Calculated properties

DFT-r2SCAN gives an O atom (bonded to 2 In and 2 Zn; 3.37 Å from the defect) at an O vacancy (charge +2; the missing O was bonded to 1 In, 1 Ga and 2 Zn; nearest metals Zn at 1.6 Å, In at 2.3 Å, Zn at 2.3 Å, Ga at 2.7 Å and In at 3.4 Å) in a-InGaZnO4 obtained at a quenching rate of 270 K ps⁻¹ (remark: not checked against measurements; a learned potential made the glass; without the cell's charged background, about 0.2 eV higher per unit of positive charge; with the core hole its sign may differ) an initial-state O 1s binding-energy shift (relative to its element's mean in the defect-free film) of -0.03 eV and an initial-state O 1s binding-energy shift (relative to the same atom without the defect) of 0.25 eV.